First-principles data

Formula; Space group; Method; Compression modulus [GPa]
Al5PAs3Sb; No. 44; PET-MAD-S 1.6+D3(BJ) (machine-learned potential); 68